Computed values

transition state for diffusion of N into the Al-terminated γ-TiAl(110) surface, indices of the four-atom cell, 1.5 N atoms/nm², between its most stable site on the surface and that up to 2.15 Å deep by rev-vdW-DF2 => smaller of the two nitrogen normal-mode frequencies transverse to the reaction path with the host immobilized 493 cm^-1, higher frequency of the two N modes orthogonal to the reaction coordinate in a rigid host 661 cm^-1
N at a subsurface interstitial site of Si-terminated IrSi(011), axes b < a < c, the most weakly bound atom of an adsorbed layer of 5.1 N atoms/nm² (4 per cell), with the others left on the surface, most stable site 2.15 to 4.3 Å deep by rev-vdW-DF2 (remark: the layer reconstructs the surface, and other reconstructions may be lower; a whole plane shifted sideways, so it may depend on the slab's size) => lowest of the three vibrational frequencies of N (host atoms fixed) 488 cm^-1, second lowest of the three N normal-mode frequencies in a rigid host 601 cm^-1, frozen-host frequency of the hardest of the three vibrational modes of the nitrogen atom 722 cm^-1
transition state for N diffusion into Mo(100), 1.3 N atoms/nm², between its most stable site on the surface and that up to 2.15 Å deep by rev-vdW-DF2 => smaller of the two nitrogen normal-mode frequencies transverse to the reaction path with the host immobilized 602 cm^-1, higher frequency of the two N modes orthogonal to the reaction coordinate in a rigid host 644 cm^-1
the transition state for diffusion of N into the Al-terminated Al3Ti(110) surface, the most weakly bound atom of an adsorbed layer of 5.7 N atoms/nm² (4 per cell), with the others left on the surface, between its most stable site on the surface and that up to 2.15 Å deep by rev-vdW-DF2 => smaller of the two nitrogen normal-mode frequencies transverse to the reaction path with the host immobilized 597 cm^-1, higher frequency of the two N modes orthogonal to the reaction coordinate in a rigid host 687 cm^-1
an extra N atom in amorphous Ta75Si25, in one cell, at the highest saddle of the easiest endless path, with nearby atoms Ta 1.93, Ta 1.95, Ta 2.03, Ta 2.38 Å away by r²SCAN (remark: a learned potential made the glass; no mode is imaginary here, as the unstable one also moves the host) => lowest of the three N vibrational frequencies with host atoms fixed 98 cm^-1, middle of the three N normal-mode frequencies in a rigid host 498 cm^-1, N vib. freq. (highest of 3, fixed host) 848 cm^-1
saddle-point geometry for N migrating into the ferromagnetic Ni(111) surface, the most weakly bound atom of an adsorbed layer of 4.2 N atoms/nm² (2 per cell), with the others left on the surface, between its most stable site on the surface and that up to 2.15 Å deep by rev-vdW-DF2 (remark: the saddle leads to a state with another adatom moved) => smaller of the two nitrogen normal-mode frequencies transverse to the reaction path with the host immobilized 422 cm^-1, higher frequency of the two N modes orthogonal to the reaction coordinate in a rigid host 687 cm^-1